Calculated properties

compound & system & method & remark & result \\
\hline
supported Mo_3 cluster on bare θ-TaN(0001), Ta-terminated & most stable configuration found, no reaction with the surface & GGA-PBEsol & the same calculation in r2SCAN+rVV10 missed its lab check & binding energy per atom relative to isolated adatoms (positive = bound) 0.43 eV; energy to remove one atom from the cluster as an isolated adatom 0.41 eV; formation energy per atom relative to the bulk metal 0.79 eV; E$_{b}$/n relative to isolated gas-phase atoms (positive = bound) 6.33 eV \\
Zn_4 cluster on the clean α-Al$_{2}$O$_{3}$(0001) surface & most stable configuration found, no reaction with the surface & rev-vdW-DF2 & the same calculation in r2SCAN+rVV10 missed its lab check & binding energy per atom relative to isolated adatoms (positive = bound) 0.19 eV; energy to remove one atom from the cluster as an isolated adatom 0.43 eV; formation energy per atom relative to the bulk metal 0.61 eV; E$_{b}$/n relative to isolated gas-phase atoms (positive = bound) 0.50 eV; E_2 + E_2 − E$_{N}$ (adsorbed clusters, N the total number of atoms) 0.58 eV \\
Ru6/W(110) & most stable configuration found, no reaction with the surface & GGA-PBEsol & the same calculation in r2SCAN+rVV10 missed its lab check & binding energy per atom relative to isolated adatoms (positive = bound) 0.08 eV; energy to remove one atom from the cluster as an isolated adatom 0.05 eV; formation energy per atom relative to the bulk metal 0.15 eV; E$_{b}$/n relative to isolated gas-phase atoms (positive = bound) 7.61 eV; E_4 + E_2 − E$_{N}$ (adsorbed clusters, N the total number of atoms) 0.21 eV; E_3 + E_3 − E$_{N}$ (adsorbed clusters, N the total number of atoms) 0.18 eV \\
2-atom Ir cluster on Si(100)-(2×1):H with one H on each dimer atom & lowest-energy motif found, surface reactions not excluded & r²SCAN+rVV10 & this method missed its lab check; it reacts with the surface, and a lower structure may well be missing & binding energy per atom relative to isolated adatoms (positive = bound) 0.14 eV; formation energy per atom relative to the bulk metal 1.66 eV; E$_{b}$/n relative to isolated gas-phase atoms (positive = bound) 5.92 eV \\
Ru_6/NH-TiN(111) (full NH layer on the next N sites) & most stable configuration found, no reaction with the surface & RPBE & the same calculation in r2SCAN+rVV10 missed its lab check; rests on an intact structure that is metastable against reacting with the surface; an idealized termination & binding energy per atom relative to isolated adatoms (positive = bound) 1.03 eV; energy to remove one atom from the cluster as an isolated adatom 2.12 eV; formation energy per atom relative to the bulk metal 2.47 eV; E$_{b}$/n relative to isolated gas-phase atoms (positive = bound) 3.50 eV; E_4 + E_2 − E$_{N}$ (adsorbed clusters, N the total number of atoms) 3.56 eV; E_3 + E_3 − E$_{N}$ (adsorbed clusters, N the total number of atoms) 3.96 eV \\
a 2-atom Co cluster on monolayer MoSe2 & lowest form found, unreacted with the surface & HSE06+D3(BJ)//r²SCAN+rVV10 & the same calculation in r2SCAN+rVV10 missed its lab check; rests on an intact structure that is metastable against reacting with the surface & binding energy per atom relative to isolated adatoms (positive = bound) 0.26 eV; energy to remove one atom from the cluster as an isolated adatom 0.51 eV; E$_{b}$/n relative to isolated gas-phase atoms (positive = bound) 1.47 eV \\
Mn_6/graphene & most stable configuration found, no reaction with the surface & GGA-PBEsol & the same calculation in r2SCAN+rVV10 missed its lab check; a cluster changed between flat and heaped in this method; the flat form may be barely stable, or a saddle & binding energy per atom relative to isolated adatoms (positive = bound) 1.77 eV; energy to remove one atom from the cluster as an isolated adatom 2.68 eV; E$_{b}$/n relative to isolated gas-phase atoms (positive = bound) 2.25 eV; E_4 + E_2 − E$_{N}$ (adsorbed clusters, N the total number of atoms) 3.58 eV; E_3 + E_3 − E$_{N}$ (adsorbed clusters, N the total number of atoms) 3.29 eV \\
Pt_6 on monolayer h-BN & most stable configuration found, no reaction with the surface & r²SCAN+rVV10 & this method missed its lab check & binding energy per atom relative to isolated adatoms (positive = bound) 2.08 eV; energy to remove one atom from the cluster as an isolated adatom 3.18 eV; formation energy per atom relative to the bulk metal 2.33 eV; E$_{b}$/n relative to isolated gas-phase atoms (positive = bound) 3.78 eV; E_4 + E_2 − E$_{N}$ (adsorbed clusters, N the total number of atoms) 3.92 eV; E_3 + E_3 − E$_{N}$ (adsorbed clusters, N the total number of atoms) 3.84 eV \\
Co_2/m-HfO$_{2}$($\bar{1}$11) (clean surface) & most stable configuration found, no reaction with the surface & r²SCAN+rVV10 & this method missed its lab check; rests on an intact structure that is metastable against reacting with the surface & binding energy per atom relative to isolated adatoms (positive = bound) 0.66 eV; energy to remove one atom from the cluster as an isolated adatom 1.32 eV \\
Mo3/Cu(100) & most stable configuration found, no reaction with the surface & GGA-PBEsol & the same calculation in r2SCAN+rVV10 missed its lab check & binding energy per atom relative to isolated adatoms (positive = bound) 1.88 eV; energy to remove one atom from the cluster as an isolated adatom 2.28 eV; formation energy per atom relative to the bulk metal 2.08 eV; E$_{b}$/n relative to isolated gas-phase atoms (positive = bound) 5.04 eV \\
a 5-atom Mo cluster on a free monolayer of MoS2, with one top S in 16 missing & lowest form found, unreacted with the surface & rev-vdW-DF2 & the same calculation in r2SCAN+rVV10 missed its lab check; each separated part has a vacancy of its own & binding energy per atom relative to isolated adatoms (positive = bound) 0.46 eV \\
Ti_3 on clean β-Si$_{3}$N$_{4}$(0001) & lowest-energy motif found, surface reactions not excluded & GGA-PBEsol & the same calculation in r2SCAN+rVV10 missed its lab check; it reacts with the surface, and a lower structure may well be missing; the surface is metastable, as it has a lower form & binding energy per atom relative to isolated adatoms (positive = bound) -0.54 eV; formation energy per atom relative to the bulk metal -0.90 eV; E$_{b}$/n relative to isolated gas-phase atoms (positive = bound) 6.72 eV \\
Ti5/Ta(110) & most stable configuration found, no reaction with the surface & GGA-PBEsol & the same calculation in r2SCAN+rVV10 missed its lab check & binding energy per atom relative to isolated adatoms (positive = bound) 0.45 eV; energy to remove one atom from the cluster as an isolated adatom 0.58 eV; formation energy per atom relative to the bulk metal 0.04 eV; E$_{b}$/n relative to isolated gas-phase atoms (positive = bound) 5.78 eV; E_3 + E_2 − E$_{N}$ (adsorbed clusters, N the total number of atoms) 0.80 eV \\
a 6-atom Cu cluster on bare monoclinic ZrO2(-111) & lowest form found, unreacted with the surface & rev-vdW-DF2 & the same calculation in r2SCAN+rVV10 missed its lab check & binding energy per atom relative to isolated adatoms (positive = bound) 1.27 eV; energy to remove one atom from the cluster as an isolated adatom 1.87 eV; formation energy per atom relative to the bulk metal 1.09 eV; E$_{b}$/n relative to isolated gas-phase atoms (positive = bound) 2.51 eV; E_4 + E_2 − E$_{N}$ (adsorbed clusters, N the total number of atoms) 1.33 eV; E_3 + E_3 − E$_{N}$ (adsorbed clusters, N the total number of atoms) 2.29 eV \\
Rh3/Pt(111) & most stable configuration found, no reaction with the surface & GGA-PBEsol & the same calculation in r2SCAN+rVV10 missed its lab check & binding energy per atom relative to isolated adatoms (positive = bound) 0.56 eV; energy to remove one atom from the cluster as an isolated adatom 0.96 eV; formation energy per atom relative to the bulk metal 1.31 eV; E$_{b}$/n relative to isolated gas-phase atoms (positive = bound) 5.36 eV \\
Cu_3/SiO$_{2}$(101) (α-cristobalite, 4.9 Si-H nm⁻²) & most stable configuration found, no reaction with the surface & rev-vdW-DF2 & the same calculation in r2SCAN+rVV10 missed its lab check; rests on an intact structure that is metastable against reacting with the surface; the flat form may be barely stable, or a saddle & binding energy per atom relative to isolated adatoms (positive = bound) 1.30 eV; energy to remove one atom from the cluster as an isolated adatom 1.46 eV; formation energy per atom relative to the bulk metal 2.13 eV; E$_{b}$/n relative to isolated gas-phase atoms (positive = bound) 1.47 eV \\
Au_3 on tetragonal W$_{2}$N (β-Mo$_{2}$N type), clean (001) surface & most stable configuration found, no reaction with the surface & RPBE & the same calculation in r2SCAN+rVV10 missed its lab check; the surface is metastable, as it has a lower form; the flat form isn't level & binding energy per atom relative to isolated adatoms (positive = bound) -0.21 eV; energy to remove one atom from the cluster as an isolated adatom 0.42 eV; formation energy per atom relative to the bulk metal -0.44 eV; E$_{b}$/n relative to isolated gas-phase atoms (positive = bound) 2.90 eV \\
Ir2/Mo(110) & most stable configuration found, no reaction with the surface & r²SCAN+rVV10 & this method missed its lab check & binding energy per atom relative to isolated adatoms (positive = bound) 0.03 eV; energy to remove one atom from the cluster as an isolated adatom 0.05 eV; formation energy per atom relative to the bulk metal 0.13 eV; E$_{b}$/n relative to isolated gas-phase atoms (positive = bound) 7.45 eV \\
bismuth cluster (n = 2) on a monolayer WSe$_{2}$ support & most stable configuration found, no reaction with the surface & HSE06+D3(BJ)//r²SCAN+rVV10 & the same calculation in r2SCAN+rVV10 missed its lab check & binding energy per atom relative to isolated adatoms (positive = bound) 1.05 eV; energy to remove one atom from the cluster as an isolated adatom 2.11 eV; E$_{b}$/n relative to isolated gas-phase atoms (positive = bound) 1.60 eV \\
Mo4/Ag(111) & most stable configuration found, no reaction with the surface & RPBE & the same calculation in r2SCAN+rVV10 missed its lab check; rests on an intact structure that is metastable against reacting with the surface & binding energy per atom relative to isolated adatoms (positive = bound) 1.87 eV; energy to remove one atom from the cluster as an isolated adatom 2.43 eV; formation energy per atom relative to the bulk metal 2.34 eV; E$_{b}$/n relative to isolated gas-phase atoms (positive = bound) 3.31 eV; E_2 + E_2 − E$_{N}$ (adsorbed clusters, N the total number of atoms) 1.73 eV \\
Ti3/Ru(0001) & most stable configuration found, no reaction with the surface & r²SCAN+rVV10 & this method missed its lab check & binding energy per atom relative to isolated adatoms (positive = bound) -0.05 eV; energy to remove one atom from the cluster as an isolated adatom -0.02 eV; formation energy per atom relative to the bulk metal -0.95 eV; E$_{b}$/n relative to isolated gas-phase atoms (positive = bound) 5.83 eV \\
Al_5 cluster on the clean MgO(100) surface & most stable configuration found, no reaction with the surface & r²SCAN+rVV10 & this method missed its lab check; the program warned about an electronic state & binding energy per atom relative to isolated adatoms (positive = bound) 1.15 eV; energy to remove one atom from the cluster as an isolated adatom 1.11 eV; formation energy per atom relative to the bulk metal 1.12 eV; E$_{b}$/n relative to isolated gas-phase atoms (positive = bound) 2.62 eV; E_3 + E_2 − E$_{N}$ (adsorbed clusters, N the total number of atoms) 1.94 eV \\
a 5-atom Ru cluster on bare ZrN(100) & lowest form found, unreacted with the surface & RPBE & the same calculation in r2SCAN+rVV10 missed its lab check; the program warned about an electronic state & binding energy per atom relative to isolated adatoms (positive = bound) 0.65 eV; energy to remove one atom from the cluster as an isolated adatom 1.54 eV; formation energy per atom relative to the bulk metal 1.34 eV; E$_{b}$/n relative to isolated gas-phase atoms (positive = bound) 4.63 eV; E_3 + E_2 − E$_{N}$ (adsorbed clusters, N the total number of atoms) 1.51 eV \\
Pd_6 cluster on the bare WC(0001) surface with W as the outermost layer & most stable configuration found, no reaction with the surface & r²SCAN+rVV10 & this method missed its lab check; a larger cell may hold a lower, longer shape & binding energy per atom relative to isolated adatoms (positive = bound) 0.17 eV; energy to remove one atom from the cluster as an isolated adatom 0.33 eV; E$_{b}$/n relative to isolated gas-phase atoms (positive = bound) 5.04 eV; E_4 + E_2 − E$_{N}$ (adsorbed clusters, N the total number of atoms) 0.53 eV; E_3 + E_3 − E$_{N}$ (adsorbed clusters, N the total number of atoms) 0.49 eV \\
Al_5/1T-PtSe$_{2}$ (monolayer) & most stable configuration found, no reaction with the surface & rev-vdW-DF2 & the same calculation in r2SCAN+rVV10 missed its lab check; rests on an intact structure that is metastable against reacting with the surface; the flat form isn't level & binding energy per atom relative to isolated adatoms (positive = bound) 0.32 eV; energy to remove one atom from the cluster as an isolated adatom 0.39 eV; formation energy per atom relative to the bulk metal 0.99 eV; E$_{b}$/n relative to isolated gas-phase atoms (positive = bound) 2.35 eV; E_3 + E_2 − E$_{N}$ (adsorbed clusters, N the total number of atoms) 0.99 eV \\
a 5-atom Ni cluster on Ti(0001) & lowest form found, unreacted with the surface & RPBE & the same calculation in r2SCAN+rVV10 missed its lab check; the slab's magnetism may be an artefact; a cluster changed between flat and heaped in this method & binding energy per atom relative to isolated adatoms (positive = bound) 0.17 eV; energy to remove one atom from the cluster as an isolated adatom 0.25 eV; formation energy per atom relative to the bulk metal -0.42 eV; E$_{b}$/n relative to isolated gas-phase atoms (positive = bound) 4.56 eV; E_3 + E_2 − E$_{N}$ (adsorbed clusters, N the total number of atoms) 0.37 eV \\
rhodium cluster (n = 6) on a monolayer WS$_{2}$ support & most stable configuration found, no reaction with the surface & r²SCAN+rVV10 & this method missed its lab check & binding energy per atom relative to isolated adatoms (positive = bound) 1.01 eV; energy to remove one atom from the cluster as an isolated adatom 1.71 eV; formation energy per atom relative to the bulk metal 2.10 eV; E$_{b}$/n relative to isolated gas-phase atoms (positive = bound) 3.68 eV; E_4 + E_2 − E$_{N}$ (adsorbed clusters, N the total number of atoms) 2.17 eV; E_3 + E_3 − E$_{N}$ (adsorbed clusters, N the total number of atoms) 2.78 eV \\